formula & case & method & remark & O 1s BE shift vs. mean O BE of the defect-free film [eV] \\
\hline
amorphous In-Zn-O with In:Zn = 5:1 & O atom (of a hydroxyl; neighbours In at 2.15 Å (which has 5 O), In at 2.23 Å (5 O), In at 2.44 Å (6 O); H at 0.983 Å; 0.98 Å from the defect) at interstitial H (charge +1; as a hydroxyl; nearest metals In at 2.6 Å, In at 2.8 Å, In at 2.9 Å, In at 2.9 Å and In at 3.1 Å) & HSE06 ΔSCF on r²SCAN geometries & a learned potential made the glass; without the cell's charged background, about 0.2 eV higher per unit of positive charge & 1.79 \\